compound, symmetry, system, functional, result
Zn₄CoHf₅, #123, "(110)-oriented surface, 9.1 Å thin film", DFT-r2SCAN, density of states within about 0.2 eV of the Fermi energy 0.795 states/eV per atom
Ga₂Co₄Mn₂C, #139, "(101)-oriented surface, 4.2 Å thin film", PBEsol+SOC, density of states within about 0.2 eV of the Fermi energy 1.083 states/eV per atom; maximum local spin moment 3.201 μ_B; max. abs. orbital moment on a single atom 0.051 μ_B
InTi₃, -, "(001) surface slab, ~10 Å slab cut parallel to {10-10} of the hexagonal parent structure, with Ga occupying the outermost In sites", DFT-r2SCAN, density of states within about 0.2 eV of the Fermi energy 1.033 states/eV per atom
Ni₆CoHf₂, #12, "(001)-oriented surface, 17.8 Å thin film", HISS, density of states within about 0.2 eV of the Fermi energy 0.314 states/eV per atom; spin polarisation near the Fermi level 10.66 %; maximum local spin moment 1.967 μ_B